DFT results

At the r²SCAN level, orthorhombic V12Au3Si (Pmmm) shows a cell volume per atom of 14.1 A^3/atom. According to r2SCAN+U, PbCo2V2O8 (I41cd) has a cell volume per atom of 12.5 A^3/atom. According to r²SCAN, orthorhombic Zr3PbO (Cmcm) has a cell volume per atom of 18.7 A^3/atom. At the r2SCAN+rVV10 level, monoclinic Na3IBr6 (P21/c) shows a cell volume per atom of 30.4 A^3/atom.